Simulation summary

With ωB97M-V//ωB97X-D3(BJ), we obtain for the gas-phase dissociative electron attachment e⁻ + SF3Cl → SF3⁻ + Cl (remark: not checked against measurements) a thermochemical threshold at 0 K of -0.54 eV.
Calculations on the reaction O-H* + SiH2(NHtBu)2 → O-SiH2(NHtBu)* + tBuNH2 (first ligand exchange) on α-cristobalite SiO2(101) with 4.9 single silanols per nm² (1.63 nm² cell) with rev-vdW-DF2//r2SCAN+rVV10 (remark: r2SCAN+rVV10 missed its lab check on barriers) yield a forward reaction barrier from the adsorbed state of 0.33 eV, an E_TS − E(separated reactants) of -0.76 eV, a reverse reaction barrier relative to the adsorbed product state of 0.82 eV and an effective energy barrier including the desorption step (largest climb from any state to any later state) of 0.44 eV.
With rev-vdW-DF2 + harmonic transition-state theory, we obtain for outward diffusion of C at the Ru/Si-terminated CsCl-type RuSi(110) surface (1.4 C/nm², most stable site at 2.15–4.3 Å depth → most stable site at depth ≤ 2.15 Å) (remark: not checked against measurements) a log₁₀(k/s⁻¹) at 200 °C of -7.0, a log₁₀(k/s⁻¹) at 300 °C of -3.5 and a log₁₀(k/s⁻¹) at 400 °C of -1.1.
Calculations on a Ga atom (bonded to 4 O; 3.27 Å from the defect) at an O vacancy holding one H (charge -1; as H on metal; the missing O was bonded to 3 In and 1 Ga; nearest metals Ga at 1.9 Å, In at 2.6 Å, In at 2.7 Å, In at 3.1 Å and Ga at 3.2 Å) in amorphous InGaZnO4 of low density (5.53 g/cm³) with r2SCAN (remark: not checked against measurements; a learned potential made the glass; metals trap two of the electrons, and in HSE06 such forms are almost never as stable as charge +1; includes a lasting rearrangement of the glass; without the cell's charged background, about 0.2 eV higher per unit of positive charge; with the core hole its sign may differ) yield a ΔE_B(Ga 1s, initial state) with respect to the pristine-film Ga average of -0.21 eV and a Ga 1s binding energy shift in the initial-state approximation, relative to the same atom without the defect of 0.12 eV.
Calculations on Si3Ge (P-4m2) with Ga on 2.08% of the Si sites (7.5×10²⁰ cm⁻³) (ordered alloy, periodic array of neutral dopants, site beside 2 Si and 2 Ge, at the undoped r2SCAN lattice, site symmetry mm2, no spin-orbit coupling) with r2SCAN (remark: not checked against measurements; another form is close in energy, and other methods may prefer it) yield an E_V − E_F of 0.270 eV and a conduction band minimum relative to the Fermi level of 0.771 eV.
Calculations on the reaction O-H* + HfCp2Cl2 → O-Hf(C5H5)2Cl* + HCl (HfCp2Cl2 = dichlorobis(cyclopentadienyl)hafnium) on hydroxylated monoclinic ZrO2(-111) facet bearing 4.5 bridging OH groups per square nanometer (1.33 nm² supercell) with optB88-vdW//r2SCAN+rVV10 (remark: not checked against measurements) yield a reaction energy between isolated reactants and isolated products of -0.75 eV.
Calculations on the elementary step Mo(C6H6)(NH3)* → Mo(C6H6)* + NH3* on the Mo/N termination of β-Mo2N(001) with harmonic transition-state theory on optB88-vdW//rev-vdW-DF2 (remark: the same calculation in rev-vdW-DF2 missed its lab check on barriers; close to its periodic image, so may depend on the cell's size) yield a log10 of the forward rate constant in s⁻¹ at 200 °C of 5.3, a log10 of the forward rate constant in s⁻¹ at 300 °C of 6.5 and a log10 of the forward rate constant in s⁻¹ at 400 °C of 7.5.
With PBEsol, we obtain for Cu5S7Sn2 (space group C2) (r2SCAN-relaxed structure, b < c < a) a mean Fermi velocity v_F of 3.15 ×10⁵ m/s.
With ωB97M-V/SMD//B3LYP-D4, we obtain for the cleavage of the Si–Si bond in the Si cluster model Si(OH)2F-SiH3 by aqueous F⁻ (microsolvated by 3 extra waters, 1 mol/L etchant, associative route) (remark: this method missed its lab check) a free energy of activation ΔG_act (25 °C, max. rise from reactants or any prior minimum) of 50.4 kJ/mol, a log10 of the pseudo-first-order Eyring rate constant per bond in s⁻¹ at 25 °C and 1 mol/L etchant of 4.0 and a log k_2 (Eyring, per bond, k_2 in M⁻¹ s⁻¹, 25 °C, infinite dilution) of 4.2.
With r2SCAN, we obtain for a Ga atom (bonded to 4 O; 3.81 Å from the defect) at an O vacancy (charge 0; the missing O was bonded to 2 Ga and 1 Zn; nearest metals Ga at 1.4 Å, Ga at 1.5 Å, Zn at 2.1 Å, Ga at 2.8 Å and Ga at 3.7 Å) in amorphous In-Ga-Zn oxide (In:Ga:Zn = 2:1:1) (remark: not checked against measurements; a learned potential made the glass; with the core hole its sign may differ) a ΔE_B(Ga 1s, initial state) with respect to the pristine-film Ga average of -0.07 eV and a Ga 1s binding energy shift in the initial-state approximation, relative to the same atom without the defect of -0.06 eV.
Calculations on the gas-phase dissociative electron attachment e⁻ + TaFCl4 → TaCl4 + F⁻ with B2GP-PLYP-D3(BJ)//ωB97X-D3(BJ) (remark: not checked against measurements) yield a thermochemical threshold at 0 K of 2.04 eV.
With RPBE ΔSCF on r2SCAN+rVV10 geometries, we obtain for an O atom (in CHO; bonded to C, and to Ir of the surface) of reacted HCHO (split into CHO (on Ir) and H (on Ir)) on pristine Ir(111) (at a coverage of 0.98/nm²) (remark: other products may be lower) an O 1s core-level binding energy relative to E_F (calibrated against one experimental peak) of 531.02 eV.
Calculations on cobalt hopping between interstitial positions in CNTi2 (space group I4_1/amd) (ordered alloy) with PBEsol on r2SCAN geometries (remark: not checked against measurements) yield a migration energy along [100] of 0.82 eV, an activation energy for migration in three dimensions of 1.22 eV and an E_sol of Co at the highest saddle point (μ_Co = E_bulk) of 6.14 eV.
Calculations on gaseous GeCl(OiPr)3 with PBE0-D3(BJ) yield a total dipole moment of 0.14 D, an E(HOMO) of -8.21 eV, a calculated HOMO/LUMO gap, ΔE_H-L of 7.68 eV, an E_ZPE of 780.6 kJ/mol, a standard-state entropy at 298 K of 598 J/(mol K) and a wavenumber of the strongest IR-active mode in the harmonic approximation of 1007 cm^-1.
With HSE06, we obtain for an iron dopant on a titanium site in anatase O2Ti (charge +2, spin 2, about Cs symmetry, nucleus: Ti with 6 O at 1.89 to 2.03 Å, 3.02 Å from the atom with the most spin) (remark: a lower, rearranged state exists) an integrated spin magnetization in the atom's Voronoi volume of 0.004 electrons, a PAW-sphere s spin population of the atom of 0.001 electrons, an atomic p spin population ρ_p (PAW sphere) of 0.001 electrons and a N_d↑ − N_d↓ in the atom's PAW sphere of 0.002 electrons.
With PBEsol, we obtain for antipolar orthorhombic (Pbca) Hf0.5Zr0.5O2 with Fe on 12.5% of the cation sites and compensating vacancies on 3.12% of the O sites (stress-free, one quasi-random Hf14Zr14Fe4O62 cell) (remark: not checked against measurements) a minimum pseudocubic lattice parameter of 5.013 Å, an intermediate pseudocubic lattice constant of 5.025 Å and a longest pseudocubic lattice parameter of 5.194 Å.
Calculations on the gas-phase dissociative ionization e⁻ + CH2CHO → CH2=C=O + H⁺ + 2 e⁻ (parent molecule: vinoxy radical) with CCSD(T)//ωB97X-D3(BJ) (remark: not checked against measurements) yield a thermochemical threshold at 0 K of 15.12 eV.
With r2SCAN, we obtain for antisite oxygen on the nitrogen sublattice adjacent to a fluorine dopant on an oxygen site in sinoite (N2OSi2) (most favourable atomic arrangement for each defect charge) (remark: not checked against measurements) a minimum principal component of the elastic dipole tensor for q = 0 (positive = expansive) of -11.4 eV, a middle principal value of the elastic dipole tensor P_ij at q = 0 (positive = expands the crystal) of -5.3 eV and a largest principal value of the elastic dipole tensor in charge state 0 (positive for lattice expansion) of 7.0 eV.
With r2SCAN+rVV10//rev-vdW-DF2, we obtain for H2O* → OH* + H* on Mo(110) precovered with 10.7 F/nm² (surface cell area 1.12 nm²) (remark: not checked against measurements; the layer has a lower arrangement that the search missed) a ΔE of reaction with adsorbates at infinite separation of -1.04 eV.
Calculations on the reaction O-H* + SiPh(OMe)3 → O-SiPh(OMe)2* + MeOH (SiPh(OMe)3 = trimethoxy(phenyl)silane) on amorphous HfO2 with 6.7×10¹⁴ OH/cm² (1.19 nm² supercell) with HSE06-D3(BJ)//r2SCAN+rVV10 (remark: not checked against measurements; one patch of a glass that a learned potential made) yield an energy of the adsorbed products relative to the separated reactants of -1.54 eV, a reaction energy between isolated reactants and isolated products of -0.93 eV and a by-product desorption energy of 0.62 eV.
Calculations on TaHBr4(a) + H(a) → TaBr4(a) + H2(a) on Al3Ta(110) (Al-terminated) with harmonic transition-state theory on optB88-vdW//rev-vdW-DF2 (remark: the same calculation in rev-vdW-DF2 missed its lab check on barriers) yield a log10 of the forward reaction rate per site in s⁻¹ at unit coverages and 200 °C of 1.0, a log10 of the forward reaction rate per site in s⁻¹ at unit coverages and 300 °C of 3.2, a log10 of the forward reaction rate per site in s⁻¹ at unit coverages and 400 °C of 4.7 and a 300 °C reverse rate constant per site at unit coverages, log10(k/s⁻¹) of -1.2.
With rev-vdW-DF2, we obtain for a bilayer of α-In2Se3 (fourfold side up) on α-In2Se3 (fourfold side down) in AbBcA AcBbA stacking (in-plane lattice strained +4% along both axes, site letters run upward, cations lowercase and anions uppercase) (remark: not checked against measurements; rough, as the gap is nearly or fully closed; sensitive to the choice of valence shells) a relative stacking energy (AbBcA BaCcB set to zero) of 140.56 meV per unit cell and a van der Waals gap (distance between facing atomic planes) of 3.796 Å.
Calculations on antipolar Pbca-ZrO2 with 3.12% of the host cations replaced by calcium and 1.56% of the oxygen sites left vacant to compensate (coherent with the (111) plane of the polar phase at +3% biaxial strain, in its own most stable orientation, one SQS supercell (Zr31CaO63)) with HSE06 on r2SCAN+rVV10 geometries (remark: not checked against measurements) yield a calculated VBM–CBM gap (counting any defect levels) of 5.20 eV.
Calculations on one Kr atom in amorphous SiBCN with 8% H (modelled as Si28B24N54C8H10) (at one cell's lowest site, centred 3.08 Å from the nearest atom of the undisturbed glass, closest contact Kr to H 3.08 Å, at rest) with r2SCAN+rVV10 (remark: the glass is a bond-switching model) yield a harmonic vibrational frequency of the guest's highest mode with the glass atoms frozen of 40 cm^-1, a harmonic wavenumber ν̃ of the 2nd highest guest mode in a rigid glass matrix of 30 cm^-1 and a 3rd highest harmonic frequency of the guest (host atoms fixed) of 20 cm^-1.
With DD-RSH-CAM, we obtain for a tungsten dopant on an aluminum site in α-Al2O3 (remark: this charge state isn't settled) a nearest-neighbour distance d_NN of W (neighbour: O), charge 0 of 2.04 Å, a tungsten displacement from the lattice site in the 0 charge state of 0.01 Å, a nearest-neighbour distance d_NN of W (neighbour: O), charge -1 of 2.11 Å, a tungsten displacement from the lattice site in the -1 charge state of 0.15 Å, a nearest-neighbour distance d_NN of W (neighbour: O), charge -2 of 2.11 Å and a tungsten displacement from the lattice site in the -2 charge state of 0.09 Å.
Calculations on F on O's site next to a vacancy of Zn in wurtzite ZnO (space group P63mc) (charge 0, spin 1/2, about C1 symmetry, nucleus: F with 3 Zn at 2.04 to 2.06 Å, part of the defect, 3.65 Å from the atom with the most spin) with r2SCAN on HSE06 geometries (remark: in a test radical the isotropic part was over 25% off the all-electron value) yield an isotropic ¹⁹F hyperfine coupling constant of -2.20 MHz and a ¹⁹F dipolar hyperfine coupling T (A∥ = A_iso + 2T) of 1.74 MHz.
Calculations on the CTB on (111) in GaP (space group F-43m) (rotational twin, 3% compressive strain normal to the plane, including the work against the corresponding constant stress) with HSE06 on r2SCAN geometries (remark: not checked against measurements) yield a fault energy per unit area of 26.5 mJ/m².
With collision theory for hard spheres 5 Å across, we obtain for the gas-phase formation of InClF2 and HF from InF3 and HCl by protonolysis (remark: not checked against measurements; no saddle was found, and the real rate may be far lower) an upper limit to log₁₀ k at 100 °C (high-pressure limit, k in cm³ molecule⁻¹ s⁻¹) of -9.4, an upper limit to log₁₀ k at 200 °C (high-pressure limit, k in cm³ molecule⁻¹ s⁻¹) of -9.3, an upper limit to log₁₀ k at 300 °C (high-pressure limit, k in cm³ molecule⁻¹ s⁻¹) of -9.3 and an upper limit to log₁₀ k at 400 °C (high-pressure limit, k in cm³ molecule⁻¹ s⁻¹) of -9.3.
With r2SCAN, we obtain for an In atom (with a share of the trapped electrons; neighbours O at 2.06, 2.13 and 2.32 Å; nearest metal In at 2.83 Å; 2.84 Å from the defect) at interstitial H (charge -1; as a hydroxyl; nearest metals Ga at 2.4 Å, Zn at 2.4 Å, Ga at 2.6 Å, In at 2.8 Å and Zn at 2.9 Å) in In-Ga-Zn oxide (amorphous, 2:2:1 metal atomic ratio) (remark: a learned potential made the glass; it may ionize in a larger cell; metals trap two of the electrons, and in HSE06 such forms are almost never as stable as charge +1) a change in atomic-sphere s occupancy Δn_s (same atom, with the defect minus without) of 0.19.
With TASK on r2SCAN geometries, we obtain for GaN (space group P63mc) doped with 1.2×10²¹ cm⁻³ S (2.78% of the N sublattice) (non-SOC calculation, ordered array of neutral impurities, host at its undoped r2SCAN lattice constants) (remark: the same calculation in HSE06 missed its lab check) a Burstein–Moss shift of the undoped host at the same electron concentration in the rigid-band approximation of 1.516 eV, an optical mass for the same number of electrons added to the frozen bands of the undoped host of 0.445 m_0 and a rigid-band unscreened plasma energy of the pristine host at equal electron density of 1.95 eV.
With HSE06, we obtain for a beryllium substitutional in C (space group Fd-3m) a nearest-neighbour distance d_NN of Be (neighbour: C), charge -2 of 1.64 Å and a beryllium displacement from the lattice site in the -2 charge state of 0.00 Å.
Calculations on oxygen vacancy with incorporated hydrogen near the interface of amorphous SiO2 on amorphous InGaZnO4, model 2 (a-InGaZnO4 side of interface 1, d = 0.5 Å) with HSE06 (remark: one site in one model; includes a wider rearrangement of the stack; not checked against measurements) yield a H binding energy at fixed charge state q = +1 (free-atom reference, positive = bound) of 3.35 eV.